Computed values

The Au interstitial in amorphous O-Zr (33.3 at.% Zr, balance O) was studied in DFT-HSE06 (remark: this method failed its lab check; a learned potential made the glass), where its std. dev. of the +3/+2 charge transition level (above VBM, over sites) equals 0.34 eV, its std. dev. of the +2/+1 charge transition level (above VBM, over sites) equals 0.09 eV, its std. dev. of the +1/0 charge transition level (above VBM, over sites) equals 0.18 eV, its std. dev. of the 0/-1 charge transition level (above VBM, over sites) equals 0.20 eV, its std. dev. of the +3/+1 charge transition level (above VBM, over sites) equals 0.19 eV and its std. dev. of the +1/-1 charge transition level (above VBM, over sites) equals 0.15 eV.
Within DFT-HSE06, a Zr-on-Ti substitution in amorphous O-Ti (33.3 at.% Ti, balance O) (remark: this method failed its lab check; a learned potential made the glass) is found to have a std. dev. of the +1/0 charge transition level (above VBM, over sites) of 0.17 eV.
An Os-on-Ta substitution in amorphous O-Ta (28.6 at.% Ta, balance O) was studied in DFT-HSE06 (remark: this method failed its lab check; a learned potential made the glass), where its std. dev. of the +1/0 charge transition level (above VBM, over sites) equals 0.38 eV, its std. dev. of the 0/-1 charge transition level (above VBM, over sites) equals 0.23 eV, its std. dev. of the -1/-2 charge transition level (above VBM, over sites) equals 0.21 eV and its std. dev. of the -2/-3 charge transition level (above VBM, over sites) equals 0.39 eV.
Te on Ga's site in amorphous Ga2O3 was studied in DFT-HSE06 (remark: this method failed its lab check; a learned potential made the glass; often metastable), where its std. dev. of the +1/0 charge transition level (above VBM, over sites) equals 0.20 eV.
Within DFT-HSE06, a P-on-Si substitution in amorphous Si-N-O (40 at.% N and 20 at.% O, balance Si) (remark: this method failed its lab check in oxides; a learned potential made the glass) is found to have a std. dev. of the +1/0 charge transition level (above VBM, over sites) of 0.65 eV, a std. dev. of the 0/-1 charge transition level (above VBM, over sites) of 0.65 eV and a std. dev. of the +1/-1 charge transition level (above VBM, over sites) of 0.48 eV.
The C interstitial in amorphous O-Zr-Al (18.2 at.% Zr and 18.2 at.% Al, balance O) was studied in DFT-HSE06 (remark: this method failed its lab check; a learned potential made the glass; often metastable), where its std. dev. of the +1/-1 charge transition level (above VBM, over sites) equals 0.22 eV.
A C-on-O substitution in amorphous O-Al (40 at.% Al, balance O) was studied in DFT-HSE06 (remark: this method failed its lab check; a learned potential made the glass), where its std. dev. of the +2/+1 charge transition level (above VBM, over sites) equals 0.24 eV, its std. dev. of the +1/0 charge transition level (above VBM, over sites) equals 0.55 eV, its std. dev. of the 0/-1 charge transition level (above VBM, over sites) equals 0.67 eV, its std. dev. of the -1/-2 charge transition level (above VBM, over sites) equals 0.65 eV, its std. dev. of the +2/0 charge transition level (above VBM, over sites) equals 0.28 eV and its std. dev. of the +1/-1 charge transition level (above VBM, over sites) equals 0.42 eV.
The C interstitial in amorphous O-La-Al (20 at.% La and 20 at.% Al, balance O) was studied in DFT-HSE06 (remark: this method failed its lab check; a learned potential made the glass), where its std. dev. of the -3/-4 charge transition level (above VBM, over sites) equals 0.33 eV, its std. dev. of the +4/+2 charge transition level (above VBM, over sites) equals 0.34 eV, its std. dev. of the +2/0 charge transition level (above VBM, over sites) equals 0.26 eV, its std. dev. of the +1/-1 charge transition level (above VBM, over sites) equals 0.22 eV, its std. dev. of the -1/-3 charge transition level (above VBM, over sites) equals 0.21 eV and its std. dev. of the -2/-4 charge transition level (above VBM, over sites) equals 0.30 eV.
The C interstitial in amorphous O-Sr-Ti (20 at.% Sr and 20 at.% Ti, balance O) was studied in DFT-HSE06 (remark: this method failed its lab check; a learned potential made the glass; often metastable), where its std. dev. of the +1/-1 charge transition level (above VBM, over sites) equals 0.22 eV.
Within DFT-HSE06, an In-on-Hf substitution in amorphous O-La-Hf (18.2 at.% La and 18.2 at.% Hf, balance O) (remark: this method failed its lab check; a learned potential made the glass) is found to have a std. dev. of the 0/-1 charge transition level (above VBM, over sites) of 0.26 eV, a std. dev. of the -1/-2 charge transition level (above VBM, over sites) of 0.36 eV, a std. dev. of the -2/-3 charge transition level (above VBM, over sites) of 0.52 eV and a std. dev. of the -1/-3 charge transition level (above VBM, over sites) of 0.27 eV.
Within DFT-HSE06, a F-on-O substitution in amorphous O-W (25 at.% W, balance O) (remark: this method failed its lab check; a learned potential made the glass) is found to have a std. dev. of the +1/0 charge transition level (above VBM, over sites) of 0.24 eV.
A Ti-on-Sn substitution in amorphous O-Zn-Sn (20 at.% Zn and 20 at.% Sn, balance O) was studied in DFT-HSE06 (remark: this method failed its lab check; a learned potential made the glass; only 2 of 6 sites gave a value), where its std. dev. of the 0/-1 charge transition level (above VBM, over sites) equals 0.06 eV.